| Crystal | Space group | System | Method | Remark | Result |
|---|---|---|---|---|---|
| CsCuBr3 | C2221 | neutral Cu vacancy, 40-atom cell | DFT-r2SCAN | doubtful | net spin moment of the cell 3 μB |
| BiNa2KBr6 | R3 | Zn_{Na} center (site 2 of 2), 1/6 substitution | DFT-PBEsol | - | net spin moment of the cell 1 μB; largest spin moment on one atom 0.298 μB |
| Ni5Rh2Cr | Pbam | V_{Ni}^0 center (site 1 of 3), periodic cell with 32 atoms | HSEsol | doubtful: the cells may be in different spin or electronic states, so their differences needn't come from the stated change | net spin moment of the cell 34 μB |
| AlGa3P3As | Pmm2 | V_{As}^0 center, periodic cell with 32 atoms | SCAN+rVV10 | - | net spin moment of the cell 0.926 μB; largest spin moment on one atom 0.112 μB |
| Ba4Au2AsP | P2/m | Si substituting for P, 1 in 4 | DFT-r2SCAN | - | net spin moment of the cell 1 μB; largest spin moment on one atom 0.579 μB |
| Mo2FeCsO8 | P-3 | Cu_{i}^0 center, periodic cell with 36 atoms | AM05 | not the ground state | net spin moment of the cell 14 μB; largest spin moment on one atom 3.861 μB |
| tetragonal zircon VBiO4 | - | Co_{V} center, 1/6 substitution | DFT-PBEsol | doubtful: the moment doesn't fit the electron count, so bands are partly filled on this k-mesh | net spin moment of the cell 3.333 μB; largest spin moment on one atom 1.923 μB |
| ZnMnIn2F6 | Fm-3m | Cd_{Zn} center, 1/4 substitution | HISS | - | net spin moment of the cell 20 μB; largest spin moment on one atom 4.482 μB |
| BiYLi2Te4 | P2/m | Ti_{Bi} center, 1/4 substitution | mTASK | - | net spin moment of the cell 1 μB; largest spin moment on one atom 1.100 μB |
| Mo3CsS3 | P6_3/m | Sb_{Mo} center, 1/12 substitution | DFT-PBEsol | - | net spin moment of the cell 0.999 μB; largest spin moment on one atom 0.185 μB |
| RbKAg2Te2 | P-3m1 | Mn substituting for Ag, 1 in 8 | DFT-PBEsol | doubtful: the moment doesn't fit the electron count, so bands are partly filled on this k-mesh | net spin moment of the cell 4.245 μB; largest spin moment on one atom 3.849 μB |
| Zn3Hg2Cd2Te7 | Cm | Bi_{Te} center (site 2 of 7), 1/21 substitution | DFT-r2SCAN | doubtful: the moment doesn't fit the electron count, so bands are partly filled on this k-mesh | net spin moment of the cell 0.550 μB; largest spin moment on one atom 0.111 μB |